The reaction MoO2Cl2 → MoO2Cl2* (between the inhibitors) at a full inhibitor layer of butanal (bound by butanal → C4H7O* + ½ H2; 5.9 per nm²) on bare molybdenum(110) (surface cell area 1.54 nm², p = 10 Pa) was studied in transition-state theory on optB88-vdW//r²SCAN+rVV10 (remark: not checked against measurements; from a constrained structure, not a true saddle; the top may be a constrained point on the way into the layer; with estimated vibrations), where its log10 of the reaction probability per collision (400 °C) equals -10.2.

A surface Ru atom (bonded to H and 9 Ru, and to Al of the adsorbate; 1.2 Å below the adsorbate-free surface's top heavy atom) beside reacted AlHMe2 (split into CH4Al (on O and Ru) and CH3 (on Ru)) on Ru(0001) slab with an ordered (2×2) overlayer of O adatoms in threefold hcp positions (¼ monolayer) (areal coverage of 0.99 per square nanometer) was studied in PBEsol ΔSCF on r²SCAN+rVV10 geometries (remark: its lab check passed, but had no case like this; other products may be lower), where its core-level Ru 3d5/2 binding energy (from the Fermi level, calibrated to one measured line) equals 279.71 eV and its core-level Ru 3d5/2 binding-energy shift (relative to the substrate's own line) equals -0.28 eV.

a single Cu adatom on the Cu_0.75Sb_0.25 surface alloy on Cu(111) (alloyed in the top layer only) was studied in r²SCAN+rVV10 (remark: the added element's arrangement is assumed), where its distance to the nearest Cu atom (at the easiest hop's saddle) equals 2.25 Å, its height above the clean surface's outermost atom (at the easiest hop's saddle) equals 1.25 Å, its Bader charge (at the easiest hop's saddle) equals 0.13 e and its magnitude of its Hirshfeld spin moment (at the easiest hop's saddle) equals 0.00 μB.

Within ωB97M-V//ωB97X-D3(BJ), the gas-phase ion-pair formation e⁻ + AlEtCl2 → AlCl2⁻ + C2H5⁺ + e⁻ (remark: not checked against measurements) is found to have a thermochemical threshold energy at 0 K of 8.98 eV.

Within PBE0-D3(BJ)//ωB97X-D3(BJ), gaseous CoOBr2 (name: dibromooxocobalt) (remark: not checked against measurements; the double hybrid and the other functionals disagree; an electronic state is unsure; not a one-electron transition, so may not be a spectrum's first strong band) is found to have an anion vertical detachment energy of 4.86 eV.

tetragonal (P42/nmc) HfO2 with Al on 6.25% of the cation sites, Si on 3.12% of the cation sites and compensating vacancies on 1.56% of the O sites (stress-free, one quasi-random Hf29Al2SiO63 cell) was studied in r²SCAN+rVV10 (remark: not checked against measurements; the tetragonal cell is distorted, and is tetragonal only on average), where its shortest edge of the pseudocubic cell equals 5.023 Å, its middle edge of the pseudocubic cell equals 5.045 Å and its longest edge of the pseudocubic cell equals 5.175 Å.

Within hybrid DFT (HSE06), hydrogen interstitial defect in amorphous In-Ga-Zn oxide of metal composition In:Ga:Zn = 10:1:1 (averaged across 6 hydroxyl sites whose O is coordinated to 2 In and 1 Zn) (remark: a learned potential made the glass; not checked against measurements) is found to have a lowest single-hop barrier (charge +1, the proton moves to another O) of 0.75 eV.

Within RPBE//rev-vdW-DF2, the reaction TiCpCl* → TiCl* + (Cp)* on Si-terminated C54-TiSi2(111) precovered with 8.8 Si per nm² (cell cross-section 1.36 nm^2) (remark: this method puts whole depositions too far uphill) is found to have a reaction energy (each species adsorbed separately) of 0.98 eV.

the gas-phase dissociation GaMe3(NMe3) → GaMe3 + NMe3 was studied in ωB97M-V//ωB97X-D3(BJ) (remark: not checked against measurements), where its bond dissociation energy at 0 K equals 0.88 eV.

Within r²SCAN+rVV10, atomic F adsorbed on AlN(10-10), with one NH2 on each top Al and one H on each top N (coverage 1.08 per nm²) is found to have a shortest bond from adsorbate F to surface Al of 1.75 Å and a shortest hydrogen bond (N-H···F, from the surface's H to the acceptor) of 1.85 Å.

the gas-phase dissociative electron attachment e⁻ + CoCp(CO)(N2) → CoCp(CO)⁻ + N2 was studied in ωB97M-V//ωB97X-D3(BJ) (remark: not checked against measurements; the double hybrid and the other functionals disagree; a ground state's spin is unsure; spin-contaminated), where its thermochemical threshold energy at 0 K equals -0.76 eV.

Within r²SCAN+rVV10, wurtzite Al0.75Sc0.25N with Hf on 6.25% of the cation sites and compensating vacancies on 2.08% of the cation sites ((0001) film at -2% biaxial strain, one quasi-random Al32Sc12Hf3N48 cell) (remark: not checked against measurements) is found to have a static permittivity perpendicular to c (at fixed strain) of 9.28 and a static permittivity along c (at fixed strain) of 13.65.

Within DFT (r2SCAN), an O atom (bonded to 2 In and 1 Ga at 1.85 to 2.08 Å) in InGaZnO$_{4}$ in the amorphous phase (quenched, defect-free, sample ID 8) (remark: such values missed their lab check; a learned potential made the glass) is found to have a quadrupole coupling C_Q of ¹⁷O of 4.55 MHz and a field-gradient asymmetry η of 0.38.

The reaction Mo(cht)(CO)3 → Mo(cht)(CO)2* + CO (Mo(cht)(CO)3 = tricarbonyl(cycloheptatriene)molybdenum) on H/Si(100)-(2×1) at one H per dimer atom (simulation cell cross-section 1.18 nm²) was studied in optB88-vdW//r²SCAN+rVV10 (remark: r2SCAN+rVV10 missed its lab check on barriers), where its activation barrier (from the adsorbed state) equals 1.53 eV and its transition-state energy (relative to the separated reactants) equals 0.82 eV.

Within ωB97M-V//ωB97X-D3(BJ), the gas-phase dissociative ionization e⁻ + GaMe2(AsH3) → GaMe(AsH3)⁺ + CH3 + 2 e⁻ (remark: not checked against measurements) is found to have a thermochemical threshold energy at 0 K of 8.54 eV.

Within RPBE//rev-vdW-DF2, the 1:1 reaction of gaseous Mo(PF$_{3}$)$_{6}$ and Si$_{2}$H$_{6}$ yielding solid MoSi$_{2}$ plus 6 PF$_{3}$ and 3 H$_{2}$ in the gas phase (remark: this method missed its lab check, putting depositions too far uphill) is found to have an electronic reaction energy of 0.33 eV, a reaction free energy with each gas at 1 bar (200 °C) of -5.02 eV, a reaction free energy with each gas at 1 bar (300 °C) of -6.02 eV and a reaction free energy with each gas at 1 bar (400 °C) of -7.00 eV.